First-principles data

Formula; Space group; System; Theory; Result
ZrIn2; -; slab model of the (001) surface, t ≈ 14 Å, outermost In atoms replaced with Zn; HSE06; work function 3.8 eV
SrZnBiH(11-20) surface; P3m1; 13.5 Å thick film; PBEsol; γ_surf 0.6 J/m²
Mn4AlC2As; P-6m2; -; HSE06; theoretical band-gap energy 0.0 eV
TiS2; -; Ta substituting for Ti in a sheet, 25% Ta; GFN1-xTB (tight binding); DOS near E_F (about ±0.4 eV) 1.229 states/eV per atom